Computed values

As substituting for Si at the Σ5 (210)[001] symmetric tilt grain boundary in diamond-cubic Si, q = 0, boundary area per solute 0.99 nm² | DD-PBE0 (remark: not checked against measurements; a carrier is delocalized, so it depends on the cell's size; its electronic state is unsure) | impurity segregation energy from substitutional solution in bulk silicon, energetically most favourable site (negative if bound) -0.10 eV